Calculated properties

Crystal	Space group	Case	Functional	Remark	Result
Li₂RbAs	R-3m, no. 166	-	vdW-DF2	-	formation energy -0.69 eV/atom
AlAu	P4/nmm, no. 129	-	GGA-PBEsol	-	density of states within about 0.4 eV of the Fermi level 0.277 states/eV per atom
SnZr₄Ge	Imma, no. 74	-	r²SCAN	-	volume 21.6 Å³/atom
Y3InS6	R3	-	LDA	without LO-TO splitting	highest zone-center phonon 333 cm-1
RhHfBaP₂	F222, no. 22	-	HSE12	-	volume 21.9 Å³/atom
Pd₂Ta₅	I4/mmm, no. 139	+1.6% (001) biaxial strain	HSE	-	calculated band gap 0.00 eV
MgCaGe	P4/nmm, no. 129	-	PET-MAD-S 1.6 (machine-learned potential)	-	volume 23.5 Å³/atom
Pb4CdS5	I4/m	-	BLYP	-	volume 27.8 Å³/atom
TiWSe₃Te	P3m1, no. 156	-	HSE06+D3(BJ)	-	density of states within about 0.4 eV of the Fermi level 0.250 states/eV per atom
Ga₃Pd₂Ca	P6/mmm, no. 191	-	LDA	-	volume 16.9 Å³/atom
AlAg₂Eu₂	Immm, no. 71	-	HISS	-	magnetic moment 2.88 μB/atom
AlGa₂As₃	I-4m2, no. 119	-1% (001) biaxial strain	PBEsol+D3(BJ)	-	calculated band gap 1.04 eV
HgAg₂O₄	I4₁/a, no. 88	-	GGA-PBEsol	-	volume 12.7 Å³/atom
vanadium(IV) telluride (VTe₂)	P-3m1, no. 164	-	r²SCAN+D3(BJ)	-	lowest optical phonon at the zone centre (negative if imaginary) 104.2 cm⁻¹
HfZrGe2	R-3m	on the lattice of HfTiGe2	TPSS	-	density of states within about 0.2 eV of the Fermi level 0.226 states/eV per atom; mean Fermi velocity 4.893 10⁵ m/s
InPd₂Hf	Fm-3m, no. 225	-	optB88-vdW	-	density of states within about 0.2 eV of the Fermi level 0.614 states/eV per atom; mean Fermi velocity 4.605 10⁵ m/s
HfPtSe3Te	P3m1	-0.75% biaxial strain in the (0001) plane	r²SCAN+D3(BJ)	-	volume 24.8 Å³/atom
Ga₂Ce₆ON	Fm-3m, no. 225	-	r²SCAN	-	density of states within about 0.4 eV of the Fermi level 1.532 states/eV per atom; spin polarisation near the Fermi level 56.38 %; largest spin moment on one atom 0.848 μB
AlCu₂Ti	P4/mmm, no. 123	-	HSE	-	formation energy -0.14 eV/atom
Mg₂HgBeSe₄	R3m, no. 160	at the lattice parameters of BeHgMg₂S₄	GW (G₀W₀@r²SCAN)	-	calculated smallest direct gap 2.341 eV
Al₄Ga₃P₇	I-4m2, no. 119	-	PET-MAD-S 1.6+D3(BJ) (machine-learned potential)	-	mean lattice thermal conductivity at 300 K 39.74 W/(m K); lattice thermal conductivity across the c axis at 300 K 48.50 W/(m K); mean lattice thermal conductivity at 300 K with a single isotope of each element 40.67 W/(m K)
lithium zinc arsenide (LiZnAs)	P4/nmm, no. 129	-	N12	-	hole mass (harmonic mean over directions) 0.262 m_e; shear modulus (Hill average) 27.49 GPa; Young's modulus (Hill average) 69.34 GPa; elastic constant C11 128.8 GPa; elastic constant C12 3.92 GPa
SnGaCu	Fmmm, no. 69	-	BEEF-vdW	-	formation energy 0.03 eV/atom
AlMo₄C₂As	P-6m2, no. 187	at the lattice parameters of Nb₄AlC₂As	r²SCAN	-	density of states within about 0.2 eV of the Fermi level 0.646 states/eV per atom
ScAg2Al3	P6/mmm	-	PET-OMat-S (machine-learned potential)	-	volume 18.3 Å³/atom
rock-salt chromium monocarbide	-	(110) in-plane biaxial strain of +1.6%, no out-of-plane cell relaxation	LDA	-	calculated band gap 0.00 eV
Au₂PtTi	P4/mmm, no. 123	-	PET-OMat-S (machine-learned potential)	-	volume 16.7 Å³/atom
Cd₄Mg₂TeSSe₄	C2/m, no. 12	-0.75% (001) biaxial strain	N12	-	lowest optical phonon at the zone centre (negative if imaginary) -54.96 cm⁻¹
LaRa₂SbO₆	R-3, no. 148	ε_[11-20] = +1.5%, uniaxial	GGA-PBEsol	-	energy relative to the unstrained cell 1.564 meV/atom; uniaxial stress, positive in tension 2.043 GPa
ZnHgTe₂	P-4m2, no. 115	(001) in-plane biaxial strain of +3%, no out-of-plane cell relaxation	GW (G₀W₀@r²SCAN)	-	calculated smallest direct gap 0.592 eV
ZrHf₂SeTe₅	P3m1, no. 156	under 8 GPa pressure	r²SCAN+rVV10	-	density of states within about 0.2 eV of the Fermi level 0.253 states/eV per atom
AlInZn₃SeS₅	R3, no. 146	-	GGA-PBEsol	-	elastic constant C33 112.7 GPa; elastic constant C44 23.94 GPa; highest zone-centre vibration of the computed cell 432.1 cm⁻¹; energy of mixing from Zn3InAlSe6 and Zn3InAlS6 in the R3 structure 1.600 meV/atom; Poisson's ratio (Hill average) 0.279; longitudinal speed of sound in a polycrystal 4.520 km/s